DFT results

Task: estimate the DFT-HSE06 result for the Gd_{Y} defect in YAl3N4 in Cm, No. 8 (alloy with an ordered atomic arrangement) (remark: this charge state isn't settled).
Answer: distance between Gd and its nearest neighbor N in the +1 charge state 2.12 angstrom, displacement of Gd from the lattice site in charge state +1 0.14 angstrom, distance between Gd and its nearest neighbor N in the 0 charge state 2.15 angstrom and displacement of Gd from the lattice site in charge state 0 0.01 angstrom